Simulation summary

formula  symmetry  theory  result
tetragonal TbFeSi  P4/nmm, #129  r²SCAN  shear modulus 49 GPa; Young's modulus 125 GPa
monoclinic Ra2BaLaPd4  Pm, #6  r²SCAN  volume 30 Å³/atom
NaTl8YTe6  I4/m  r²SCAN+rVV10  theoretical band gap 0.6 eV
monoclinic Ta2Si3As  P2_1/m, #11  r²SCAN  volume 16 Å³/atom
NASICON-type NaSn2(PO4)3  R-3, #148  HSE  theoretical least direct gap 6.00 eV; theoretical band gap with spin-orbit coupling 5.93 eV
monoclinic Ti8CN2(001) surface  C2/m, #12  r²SCAN  work function 4.2 eV
triclinic HfV10O27  P1, #1  HSE  volume 20 Å³/atom
orthorhombic Tl2TiO5  Pnma, #62  HSE  energy of formation -1.6 eV/atom